Calculated properties

Compound & System & Method & Remark & d_short(H-O) of the reacting pairs at the TS [Å] & Longer of the two H-O distances involved in the reaction at the transition state [Å] & d_TS(Ru–O), reacting atoms [Å] \\
\hline
a-SiO2 with an OH site density of 4.1 sites/nm² & reaction O-H* + RuO4 → O-RuO3(OH)* at a full inhibitor layer of trimethoxy(propyl)silane (bound by Si(nPr)(OMe)3 + H* → SiC5H13O2* + CH4O; 2.8 per nm²), 1.45 nm² supercell & r2SCAN+rVV10 & an unconfirmed saddle; one patch of a glass that a learned potential made; the slab has a lower form & 1.12 & 1.31 & 2.29 \\